crystal  case  functional  remark  result
hcp Zn bicrystal interface, asymmetric 70° grain boundary, plane pair (-1 -4 5 14)/(3 -2 -1 0)  -  LAK + Landauer transport  the same calculation in r2SCAN missed its lab check; a lower structure may exist; may depend on the cell's size  specific resistance (resistance × area) 0.840 fΩ m²; average probability that an electron coming from the (-1 -4 5 14) grain is reflected 43.6 %; average probability that an electron coming from the (3 -2 -1 0) grain is reflected 34.3 %; specific Landauer conductance (per unit area) 0.4639 ×10¹⁵ S/m²
metal/barrier/metal stack of bcc Mo(110), 11 atomic planes of N-terminated NaCl-structure TiN(111), and bcc Mo(110)  ordered bottom → top, 10:9:10 lateral supercell, strained ≤0.9%, close-packed directions in parallel  LAK + Landauer transport  the same calculation in r2SCAN missed its lab check on sharp joins of pure metals; an idealized interface  specific resistance (resistance × area) 2.29 fΩ m²; electron reflection coefficient R (mean) 71.7 %; specific Landauer conductance (per unit area) 0.3132 ×10¹⁵ S/m²
Σ3 (111)[1-10] symmetric tilt grain boundary (coherent twin) in fcc Ag  -  r2SCAN + Landauer transport  this method missed its lab check  specific resistance (resistance × area) 0.0111 fΩ m²; electron reflection coefficient R (mean) 0.954 %; specific Landauer conductance (per unit area) 0.8577 ×10¹⁵ S/m²
Ta-terminated rock-salt TaN(111) / CsCl-type NiAl(110) junction  bottom-to-top order, 11:8 surface-cell match, maximum strain 1.8%, 8° twist between close-packed rows of successive crystals  PBEsol + Landauer transport  the same calculation in r2SCAN missed its lab check on sharp joins of pure metals; an idealized interface  specific resistance (resistance × area) 1.54 fΩ m²; average reflection probability for electrons incident from the lower TaN 74.2 %; mean backscattering probability for electrons from the upper NiAl 58.3 %; specific Landauer conductance (per unit area) 0.4315 ×10¹⁵ S/m²
Σ17 (334)[1-10] symmetric tilt grain boundary in bcc Ta  -  PBEsol + Landauer transport  the same calculation in r2SCAN missed its lab check; may include another fault beside the boundary; a lower structure may exist  specific resistance (resistance × area) 0.628 fΩ m²; electron reflection coefficient R (mean) 52.6 %; specific Landauer conductance (per unit area) 0.8373 ×10¹⁵ S/m²
Σ13 (320)[001] symmetric tilt grain boundary in CsCl-type RuAl  -  r2SCAN + Landauer transport  this method missed its lab check on pure metals' clean boundaries; may depend on the cell's size  specific resistance (resistance × area) 1.06 fΩ m²; electron reflection coefficient R (mean) 58.9 %; specific Landauer conductance (per unit area) 0.5569 ×10¹⁵ S/m²
Σ67 (776)[1-10] symmetric tilt grain boundary in bcc W  -  PBEsol + SOC + Landauer transport  the same calculation in r2SCAN missed its lab check  specific resistance (resistance × area) 1.53 fΩ m²; electron reflection coefficient R (mean) 54.7 %; specific Landauer conductance (per unit area) 0.3586 ×10¹⁵ S/m²
(10-15) TB in MoP (WC structure)  -  PBEsol + Landauer transport  the same calculation in r2SCAN missed its lab check on pure metals' clean boundaries; a lower structure may exist  specific resistance (resistance × area) 1.73 fΩ m²; electron reflection coefficient R (mean) 56.5 %; specific Landauer conductance (per unit area) 0.3258 ×10¹⁵ S/m²
Σ21 (4-21)[11-2] symmetric tilt grain boundary in rock-salt TiC  -  r2SCAN + Landauer transport  this method missed its lab check on pure metals' clean boundaries  specific resistance (resistance × area) 12.4 fΩ m²; electron reflection coefficient R (mean) 80.0 %; specific Landauer conductance (per unit area) 0.06447 ×10¹⁵ S/m²
fcc Al Σ3 [1-10] ATGB with (441)/(225) planes  -  LAK + Landauer transport  the same calculation in r2SCAN missed its lab check  specific resistance (resistance × area) 0.245 fΩ m²; average probability that an electron coming from the (441) grain is reflected 23.6 %; average probability that an electron coming from the (225) grain is reflected 26.7 %; specific Landauer conductance (per unit area) 1.027 ×10¹⁵ S/m²
hcp Ru(0001) / 7.2 F atoms per nm² / CsCl-type RuAl(110) junction  layers bottom-up, 15:8 surface cells, max. strain 2%, close-packed directions parallel  r2SCAN + Landauer transport  this method missed its lab check on sharp joins of pure metals; an idealized interface; a lower structure may exist  specific resistance (resistance × area) 1.95 fΩ m²; mean electron reflectance for upward incidence from the lower Ru 77.0 %; mean backscattering probability for electrons from the upper RuAl 71.8 %; specific Landauer conductance (per unit area) 0.3821 ×10¹⁵ S/m²
Σ33 (441)[1-10] symmetric tilt grain boundary in fcc Au  -  PBEsol + SOC + Landauer transport  the same calculation in r2SCAN missed its lab check  specific resistance (resistance × area) 0.212 fΩ m²; electron reflection coefficient R (mean) 15.9 %; specific Landauer conductance (per unit area) 0.7485 ×10¹⁵ S/m²
the Σ3 (110) twist grain boundary in rock-salt ZrN  -  r2SCAN + Landauer transport  this method missed its lab check on pure metals' clean boundaries; may not be converged  specific resistance (resistance × area) 2.81 fΩ m²; electron reflection coefficient R (mean) 76.1 %; specific Landauer conductance (per unit area) 0.2714 ×10¹⁵ S/m²
Σ79 (10 7 3)[-111] symmetric tilt grain boundary in bcc Mo  -  LAK + Landauer transport  the same calculation in r2SCAN missed its lab check  specific resistance (resistance × area) 0.819 fΩ m²; electron reflection coefficient R (mean) 48.3 %; specific Landauer conductance (per unit area) 0.5899 ×10¹⁵ S/m²
Ta(110)–Al(111) contact (bcc Ta, fcc Al)  bottom-to-top order, 5:6 surface-cell match, maximum strain 2.3%, 19° twist between close-packed rows of successive crystals  PBEsol + SOC + Landauer transport  the same calculation in r2SCAN missed its lab check; an idealized interface  specific resistance (resistance × area) 1.01 fΩ m²; mean electron reflectance for upward incidence from the lower Ta 64.4 %; mean electron reflectance for downward incidence from the upper Al 59.3 %; specific Landauer conductance (per unit area) 0.6152 ×10¹⁵ S/m²
(22-41)[1-100] symmetrical tilt boundary in hexagonal close-packed osmium  -  r2SCAN + Landauer transport  this method missed its lab check  specific resistance (resistance × area) 0.735 fΩ m²; electron reflection coefficient R (mean) 47.0 %; specific Landauer conductance (per unit area) 0.6392 ×10¹⁵ S/m²
Σ17 (530)/[001] symmetrical tilt grain boundary in fcc rhodium  -  LAK + Landauer transport  the same calculation in r2SCAN missed its lab check  specific resistance (resistance × area) 0.341 fΩ m²; electron reflection coefficient R (mean) 44.7 %; specific Landauer conductance (per unit area) 1.311 ×10¹⁵ S/m²
fcc Ir(111)/MnP-type NiSi(010) interface  bottom-to-top order, 13:3 surface-cell match, maximum strain 2.6%, 3° twist between close-packed rows of successive crystals  r2SCAN + Landauer transport  this method missed its lab check on sharp joins of pure metals; an idealized interface  specific resistance (resistance × area) 1.32 fΩ m²; mean electron reflectance for upward incidence from the lower Ir 78.6 %; mean backscattering probability for electrons from the upper NiSi 27.5 %; specific Landauer conductance (per unit area) 0.4015 ×10¹⁵ S/m²
Σ9 (111)/(-1-15)[1-10] asymmetric tilt grain boundary in CsCl-type NiAl  -  r2SCAN + Landauer transport  this method missed its lab check on pure metals' clean boundaries  specific resistance (resistance × area) 0.906 fΩ m²; average probability that an electron coming from the (111) grain is reflected 50.6 %; average probability that an electron coming from the (-1-15) grain is reflected 46.2 %; specific Landauer conductance (per unit area) 0.5340 ×10¹⁵ S/m²
the asymmetric 71° grain boundary (0 0 1)/(-2 0 1) in δ-Ni2Si  -  LAK + Landauer transport  the same calculation in r2SCAN missed its lab check on pure metals' clean boundaries  specific resistance (resistance × area) 1.71 fΩ m²; average probability that an electron coming from the (0 0 1) grain is reflected 48.7 %; average probability that an electron coming from the (-2 0 1) grain is reflected 54.3 %; specific Landauer conductance (per unit area) 0.3010 ×10¹⁵ S/m²
hcp Ru(0001)/7 F atoms per nm²/hcp Ru(0001) junction  bottom-to-top order, close-packed directions parallel  PBEsol + Landauer transport  the same calculation in r2SCAN missed its lab check on sharp joins of pure metals; an idealized interface  specific resistance (resistance × area) 0.642 fΩ m²; electron reflection coefficient R (mean) 52.0 %; specific Landauer conductance (per unit area) 0.8103 ×10¹⁵ S/m²
Mo(110)–Ir(111) contact (bcc Mo, fcc Ir)  energetically best of 3 small realizations, bottom/top, coincidence cell of 14:15 surface cells, strained by ≤ 1.1%, close-packed directions 11° apart, ≈25% of atoms swapped at random between the two planes in contact  PBEsol + Landauer transport  the same calculation in r2SCAN missed its lab check on sharp joins of pure metals; the mixing is imposed, and needn't be stable  specific resistance (resistance × area) 0.931 fΩ m²; mean electron reflectance for upward incidence from the lower Mo 48.4 %; mean electron reflectance for downward incidence from the upper Ir 67.4 %; specific Landauer conductance (per unit area) 0.6220 ×10¹⁵ S/m²
Σ41 (443)[1-10] symmetric tilt grain boundary in fcc Cu  -  LAK + Landauer transport  the same calculation in r2SCAN missed its lab check; a lower structure may exist; may depend on the cell's size; the boundary changed form in its last relaxation  specific resistance (resistance × area) 0.143 fΩ m²; electron reflection coefficient R (mean) 13.7 %; specific Landauer conductance (per unit area) 0.9627 ×10¹⁵ S/m²
(11-24) TB in TaN (WC structure)  -  PBEsol + Landauer transport  the same calculation in r2SCAN missed its lab check on pure metals' clean boundaries; sensitive to the cell, as the crystal has few channels  specific resistance (resistance × area) 162 fΩ m²; electron reflection coefficient R (mean) 85.1 %; specific Landauer conductance (per unit area) 0.005242 ×10¹⁵ S/m²